Simulation summary

compound & symmetry & system & functional & remark & result & experiment \\
\hline
Heusler Cu2ZrAl & Fm-3m & - & r2SCAN+rVV10 & - & volume 14.8 Å³/atom & - \\
Zn16S15Cl & I-43m & (100) surface & r²SCAN & - & surface energy 0.55 J/m2 & - \\
AlB2-type tantalum diboride & P6/mmm & - & LDA & - & density 12.67 g/cm³; states at Fermi level 0.31 per eV per atom & density = 12.58 g/cm³ \\
CuAl2-type dimolybdenum boride & - & (001) surface & r2SCAN+rVV10 & - & surface energy 3.40 J/m2 & - \\
Si31P & I-43m & - & r²SCAN & - & formation energy 0.01 eV/atom & - \\
LiRhIn2 & Fm-3m & (111) surface & r2SCAN+rVV10 & - & work function 3.65 eV & - \\
CeMg2Ge2 & P4/mmm & - & r²SCAN & - & calculated band gap 0.00 eV & - \\
Sr2AuO2I & R-3m & - & r2SCAN+rVV10 & - & volume 24.4 Å³/atom & - \\
Sr2CuO2Cl & R-3m & - & r2SCAN+rVV10 & - & bulk modulus 58 GPa & - \\
ZB indium(III) phosphide & - & - & an optimally tuned hybrid (PBE-based) & - & tuned share of exact exchange at short range 22.0 %; spread of the Wannier function that it's tuned on 3.92 Å² & - \\
Lu2Ir2Al & Immm & (112) surface & r²SCAN & - & surface energy 1.55 J/m2 & - \\
BaAlGeH & P3m1 & - & PBEsol & - & calculated least direct gap 1.16 eV & - \\
ScIn3 & I4/mmm & - & r2SCAN+rVV10 & - & shear modulus 42 GPa; Young's modulus 104 GPa & - \\
Mg26FeO27 & Fm-3m & - & r²SCAN & the magnetic order is undecided & largest atomic moment 3.38 μB; magnetisation 0.09 T & - \\
ScAuSi & P-6m2 & - & r²SCAN & - & density 8.46 g/cm³; energy above competing phases -58 meV/atom; cohesive energy 4.84 eV/atom; states at Fermi level 0.12 per eV per atom & - \\
Ca15CuS16 & I4/mmm & - & HSE06 & - & formation energy -2.15 eV/atom & - \\